Calculated properties

Formula  Case  Functional  Remark  Initial-state O 1s binding-energy shift (relative to its element's mean in the defect-free film) [eV]  Initial-state O 1s binding-energy shift (relative to the same atom without the defect) [eV]
low-density amorphous structure of InGaZnO4 at 4.75 grams per cubic centimetre  O atom (bonded to 1 In and 2 Zn; 2.84 Å from the defect) at an O vacancy holding one H (charge -1; as H on metal; the missing O was bonded to 1 Ga and 2 Zn; nearest metals Ga at 1.8 Å, Zn at 2.3 Å, Zn at 2.7 Å, In at 3.1 Å and Ga at 3.8 Å)  r²SCAN  not checked against measurements; a learned potential made the glass; metals trap two of the electrons, and in HSE06 such forms are almost never as stable as charge +1; without the cell's charged background, about 0.2 eV higher per unit of positive charge; with the core hole its sign may differ  -0.14  0.40